Σ5 (310)[001] symmetric tilt coincidence-site-lattice boundary in CsCl-type RhAl with Cu occupying the Al site, one solute atom per 0.84 nm² / RPBE (remark: not checked against measurements) / segregation energy from a substitutional site in bulk RhAl (negative if bound) (most stable site) -0.19 eV